Simulation summary

| crystal | system | functional | remark | result |
|---|---|---|---|---|
| V_O+H near the SiO2/4H-SiC polar-face interfaces | 5.0 Å from interface 1 on the amorphous SiO2 side, Si-face (0001) 4H-SiC/SiO2 interface | HSE06 | one site in one model; not checked against measurements | ΔE_pass (molecular H2 reference, E_F at 4H-SiC midgap, negative if exothermic) 0.24 eV |
| V_O with added H near the a-Al2O3/a-InGaZnO4 interface | 2.5 Å from interface 2 on the amorphous InGaZnO4 side | r²SCAN | one site in one model; the defect moves or rebonds away from this site; a lower state of another sort isn't counted; a lower structure may be missing; the passivant doesn't stay bonded at the defect; includes a wider rearrangement of the stack; not checked against measurements | DFT reaction energy of passivation against H2 molecules, E_F at mid-gap in amorphous InGaZnO4 (negative values exothermic) -1.09 eV |